{"formula": "gas-phase dissociative electron attachment e⁻ + HfBr(NMe2)2 → HfBr(NMe2) + NMe2⁻", "xc": "PBE0-D3(BJ)//ωB97X-D3(BJ)", "remark": "not checked against measurements; the spin-orbit correction may lower a closed shell slightly too much", "thermochemical threshold at 0 K [eV]": 3.52}
{"formula": "single Cu adatom on the Co(0001) surface whose outermost layer is one-quarter Au", "xc": "RPBE", "remark": "not checked against measurements; the added element's arrangement is assumed", "adatom migration barrier for hopping in the most favorable direction [eV]": 0.273}